Calculated properties

We ran TASK on r2SCAN geometries on Cd-doped BAs (F-43m, 6.25% of B sites substituted, 2.3×10²¹ cm⁻³) (periodic dopants in the neutral charge state, lattice vectors of the r2SCAN-relaxed undoped host, spin-orbit effects omitted) (remark: not checked against measurements) and found that its VBM energy of the doped crystal relative to the pristine VBM, after alignment at the host cores is 0.572 eV, its fraction of spectral weight preserved at the valence band edge is 70 %, its Cd contribution to the valence band maximum is 9.9 %, its shift of the conduction band minimum on doping, referenced to the host atomic cores is 0.176 eV, its Bloch spectral weight of the CB edge is 90 % and its Cd character at the bottom of the conduction band is 4.3 %.
When CdTe (F-43m) with I replacing 6.25% of the Te atoms (9.0×10²⁰ cm⁻³) (periodic dopant array, charge state q = 0, cell fixed to the undoped r2SCAN+rVV10 lattice, no SOC) is calculated with DFT (r2SCAN) (remark: not checked against measurements), the VBM energy of the doped crystal relative to the pristine VBM, after alignment at the host cores is -0.099 eV, the fraction of spectral weight preserved at the valence band edge is 95 %, the I contribution to the valence band maximum is 1.6 %, the shift of the conduction band minimum on doping, referenced to the host atomic cores is -0.090 eV, the Bloch spectral weight of the CB edge is 99 % and the I character at the bottom of the conduction band is 1.8 %.
We ran LAK on r2SCAN geometries on diamond (Fd-3m) with 3.12% of the C atoms replaced by Sn (5.5×10²¹ cm⁻³) (periodic dopants in the neutral charge state, lattice vectors of the r2SCAN-relaxed undoped host, spin-orbit effects omitted) (remark: not checked against measurements) and found that its VBM energy of the doped crystal relative to the pristine VBM, after alignment at the host cores is 0.863 eV, its fraction of spectral weight preserved at the valence band edge is 60 %, its Sn contribution to the valence band maximum is 18 %, its shift of the conduction band minimum on doping, referenced to the host atomic cores is -0.002 eV, its Bloch spectral weight of the CB edge is 81 % and its Sn character at the bottom of the conduction band is 7.1 %.
When ZnO (space group P6_3mc) doped with 5.9×10²⁰ cm⁻³ of Be replacing 1.39% of the Zn atoms (periodic dopants in the neutral charge state, lattice vectors of the r2SCAN-relaxed undoped host, spin-orbit effects omitted) is calculated with LAK on r2SCAN geometries (remark: not checked against measurements), the VBM energy of the doped crystal relative to the pristine VBM, after alignment at the host cores is -0.024 eV, the fraction of spectral weight preserved at the valence band edge is 97 %, the Be contribution to the valence band maximum is 0.0 %, the shift of the conduction band minimum on doping, referenced to the host atomic cores is 0.006 eV, the Bloch spectral weight of the CB edge is 100 % and the Be character at the bottom of the conduction band is 0.4 %.
When rutile GeO2 (P42/mnm) with Zr on 4.17% of the Ge sites (1.5×10²¹ cm⁻³) (periodic array of neutral dopants, at the undoped r2SCAN lattice, no spin-orbit coupling) is calculated with TASK on r2SCAN geometries (remark: not checked against measurements), the VBM energy of the doped crystal relative to the pristine VBM, after alignment at the host cores is -0.015 eV, the fraction of spectral weight preserved at the valence band edge is 98 %, the Zr contribution to the valence band maximum is 0.1 %, the shift of the conduction band minimum on doping, referenced to the host atomic cores is 0.222 eV, the Bloch spectral weight of the CB edge is 92 % and the Zr character at the bottom of the conduction band is 0.4 %.
We ran DFT (r2SCAN) on In2O3 (Ia-3) doped with niobium to 4.8×10²⁰ cm⁻³ (1.56% of the indium sites) (charge-neutral periodic doping, site bonded to 6 oxygen atoms, cell fixed to the undoped r2SCAN lattice, dopant site symmetry 2, no spin-orbit interaction) (remark: not checked against measurements) and found that its VBM energy of the doped crystal relative to the pristine VBM, after alignment at the host cores is -0.035 eV, its fraction of spectral weight preserved at the valence band edge is 92 %, its Nb contribution to the valence band maximum is 0.0 %, its shift of the conduction band minimum on doping, referenced to the host atomic cores is -0.004 eV, its Bloch spectral weight of the CB edge is 99 % and its Nb character at the bottom of the conduction band is 0.3 %.
When Si3Ge (P-4m2) with Tl on 2.08% of the Si sites (7.5×10²⁰ cm⁻³) (ordered alloy, periodic array of neutral dopants, site beside 2 Si and 2 Ge, at the undoped r2SCAN lattice, site symmetry mm2, no spin-orbit coupling) is calculated with LAK on r2SCAN geometries (remark: not checked against measurements; another form is close in energy, and other methods may prefer it), the VBM energy of the doped crystal relative to the pristine VBM, after alignment at the host cores is 0.214 eV, the fraction of spectral weight preserved at the valence band edge is 83 %, the Tl contribution to the valence band maximum is 7.3 %, the shift of the conduction band minimum on doping, referenced to the host atomic cores is 0.043 eV, the Bloch spectral weight of the CB edge is 96 % and the Tl character at the bottom of the conduction band is 0.9 %.
When P-4m2 InAlP2 doped with 1.4×10²¹ cm⁻³ Ge (12.5% of the Al sites) (periodically doped ordered alloy, neutral impurities, r2SCAN cell parameters from before doping, excluding SOC) is calculated with LAK on r2SCAN geometries (remark: not checked against measurements), the VBM energy of the doped crystal relative to the pristine VBM, after alignment at the host cores is -0.027 eV, the fraction of spectral weight preserved at the valence band edge is 99 %, the Ge contribution to the valence band maximum is 0.7 %, the valence-band-edge spin splitting ΔEv (minority − majority) is 0.033 eV, the shift of the conduction band minimum on doping, referenced to the host atomic cores is -0.043 eV and the Bloch spectral weight of the CB edge is 99 %.